## HfS2I2 (P-1)
PET-MAD-S 1.6+D3(BJ) (machine-learned potential) results
bulk modulus B: 19 GPa

## C14H4F6N4 (P-1)
r2SCAN+D3(BJ) results
bulk modulus B: 12 GPa

## Mg2HgSnSe4 (Pmm2)
PBEsol results
bulk modulus B: 62 GPa

## Ti3PbO (Pm-3m)
HSE06 results
bulk modulus B: 94 GPa

## IrBO3 (R-3c)
PET-OMat-S (machine-learned potential) results
bulk modulus B: 229 GPa

## Ni4AgGa (Cmmm)
MACE-MPA-0 (machine-learned potential) results
bulk modulus B: 159 GPa

## ordered Mg0.5Hg0.5S0.25Se0.75 (R3m)
PET-MAD-S 1.6 (machine-learned potential) results
bulk modulus B: 49 GPa

## Li2Y2SiS6 (Cc)
SevenNet-0 (machine-learned potential) results
bulk modulus B: 32 GPa

## Ti2RuGe2 (P4/mbm)
r2SCAN results
bulk modulus B: 169 GPa

## NiRhAl2 (Fm-3m)
GAM results
bulk modulus B: 167 GPa

## scandium monosilicide (ScSi) (Pnma)
r2SCAN results
bulk modulus B: 107 GPa

## NbIr2Co (P4/mmm)
SevenNet-0 (machine-learned potential) results
bulk modulus B: 273 GPa